Formula, Space group, System, Method, Remark, Result
monoclinic HfO2, P21/c, C–C defect pair (CO–CO), HSE06, a level of C_O–C_O may be missing, "binding energy Eb (C_O^{•} + C_O^{•} ⇌ (C_O-C_O)^{••}, energy released on pairing) 6.24 eV; binding energy Eb (C_O^{×} + C_O^{•} ⇌ (C_O-C_O)^{•}, energy released on pairing) 5.77 eV; binding energy Eb (C_O′ + C_O^{•} ⇌ (C_O-C_O)^{×}, energy released on pairing) 4.98 eV; binding energy Eb (C_O′′ + C_O^{•} ⇌ (C_O-C_O)′, energy released on pairing) 3.81 eV; binding energy Eb (C_O′ + C_O′ ⇌ (C_O-C_O)′′, energy released on pairing) 2.53 eV; binding energy Eb (C_O′′ + C_O′′ ⇌ (C_O-C_O)′′′′, energy released on pairing) -1.09 eV"
KNaLaNbO5, P4/nmm, "N replacing O (NO), 2c site (0.25, 0.25, 0.97), most favorable growth conditions for this defect", r²SCAN with HSE06 band edges, -, energy of defect formation with the Fermi level at the gap centre 1.41 eV
ε-Bi2O3, Pccn, Eu replacing Bi (EuBi), r²SCAN with HSE06 band edges, -, "E_ZPL (hole capture, initial charge -1) 2.29 eV; Franck-Condon shift dFC for capture of a hole by a center of charge -1 0.54 eV; ⟨ħω⟩ (h⁺ capture, initial q = -1) 43 meV; lower bound on the Huang–Rhys factor S for hole capture in charge state -1 12.5; classical barrier height Eb for nonradiative h⁺ capture at q = -1 1.42 eV; emission peak energy for radiative hole capture in charge state -1 1.75 eV"
CsTaB2O6, Pmn21, "(110) surface, ending in BO2 over 2 O, from the bulk band edges", HSE06, -, conduction band minimum below the vacuum level 2.06 eV
Lu2Ge2O7, P41212, "neutral O vacancy, site 4a at 0.8 0.8 0, O-rich", r²SCAN, -, formation energy before relaxation 4.49 eV; total moment difference (final − initial) 0.0 μB
CaGeO3 garnet, -, "Sb replacing Ge (SbGe), Wyckoff position 8d at (0, 0, 0.5)", r²SCAN with HSE06 band edges, -, number of unpaired electrons in the +1 charge state 0.00; number of unpaired electrons in the 0 charge state 1; number of unpaired electrons in the -1 charge state 0.00
Sr5CaAl2O8F2, Fmm2, Si replacing Al (SiAl), DD-RSH-CAM, -, (−1/+1) charge transition level above the VBM 6.82 eV; (−1/+1) charge transition level below the CBM 0.98 eV; (−3/−1) charge transition level above the VBM 7.38 eV; (−3/−1) charge transition level below the CBM 0.43 eV
Ba3Fe2PtO9(10-10) surface, P63mc, terminated by half a layer of Ba2Fe2 over O, r²SCAN, -, μ_loc (topmost Fe atoms) 3.23 μB
α-WB, -, isolated Si solute atom, r²SCAN, it replaces B, dissolution enthalpy under solute-saturated conditions 2.10 eV; ΔV on adding the solute 7.5 Å³ per solute atom
Ba6SrZr(BO3)6, R-3, "Be replacing B (BeB), growth conditions most conducive to defect formation", r²SCAN with HSE06 band edges, -, energy of defect formation with the Fermi level at the gap centre 0.34 eV
MgCu2-type BaPt2(100) surface, -, terminated by half a layer of Pt over Ba, r²SCAN, -, out-of-plane displacement of outer platinum atoms (positive away from the slab centre) -0.31 Å
low-BaSi2O5(210) surface, -, "terminated by half a layer of O over O and Ba, from the bulk band edges", HSE06, -, ionization potential 8.11 eV
BaCoSn, P4/nmm, -, r²SCAN+rVV10, -, N(EF) with SOC 0.66 per eV per atom
AgIn2PSe2, I-4m2, O replacing P (OP), HSE06, -, (0/+1) charge transition level above the VBM 0.78 eV; (0/+1) charge transition level below the CBM 0.07 eV
GeAt4O12, P-1, "O vacancy (VO), 2i position, fractional coordinates 0.16, 0.24, 0.88", r²SCAN with HSE06 band edges, further charges may be stable, ZPL of the conduction-band-to-defect transition (initial charge state +2) 1.93 eV; Franck-Condon shift dFC for capture of an electron by a center of charge +2 1.24 eV; mean phonon energy of the q → q − 1 electron-capture transition with q = +2 33 meV; classical nonradiative multiphonon (NMP) barrier for electron capture in charge state +2 0.10 eV; luminescence band maximum for radiative capture of an electron by the defect with charge +2 0.69 eV; PL band width W(300 K) for electron capture by the +2 state 0.63 eV
Li2TaNbO6, R3, -, r²SCAN, -, E_coh (SOC) 6.27 eV/atom
BaGe4O9, P321, "native Ge interstitial (Ge_i), growth conditions most conducive to defect formation", r²SCAN with HSE06 band edges, "further charges may be stable; The perfect crystal gains by a distortion that a defect or a carrier set off in another calculation, so it is probably unstable at 0 K, and these numbers are for the undistorted form", energy of defect formation with the Fermi level at the gap centre 0.91 eV
BaGdZn3GaO7(10-10) surface, P63mc, terminated by half a layer of O over BaGdZn, r²SCAN, -, filled surface-state level above Ev 0.72 eV; empty surface state depth below EC 0.25 eV; azimuthally averaged tensile surface stress 0.2 N/m
Ca2TiSnSi2O10, P-1, "Si vacancy (VSi), growth conditions most conducive to defect formation", r²SCAN with HSE06 band edges, further charges may be stable, defect formation energy at the valence band maximum (q = +4) 0.78 eV; defect formation energy at the valence band maximum (q = +3) 0.71 eV; defect formation energy at the valence band maximum (q = +2) 1.97 eV; defect formation energy at the valence band maximum (q = +1) 3.73 eV; defect formation energy at the valence band maximum (q = 0) 5.81 eV; defect formation energy at the valence band maximum (q = -1) 7.89 eV
palmierite-type Ba3Nb2O8, -, "neutral Nb vacancy (VNb), Nb-rich", r²SCAN, -, formation energy before relaxation 17.79 eV; total moment difference (final − initial) 1 μB
ScNbO4, Pnc2, "Zr replacing Sc (ZrSc), growth conditions most conducive to defect formation", r²SCAN with HSE06 band edges, further charges may be stable, energy of defect formation with the Fermi level at the gap centre -1.33 eV
Ag3PSe4, Pmn21, small electron polaron, r²SCAN, no self-trapped carrier was found, polaron stabilization energy 0.00 eV
4H-SiC, P63mc, Si–Sc defect pair (SiC–ScSi), HSE06, -, net spin moment at charge +3 0 μB; net spin moment at charge +1 0 μB; net spin moment at charge 0 1 μB; net spin moment at charge -1 0 μB
CrB-type YGe(001) surface, Cmcm, terminated by YGe over YGe, r²SCAN, -, work function φ 3.17 eV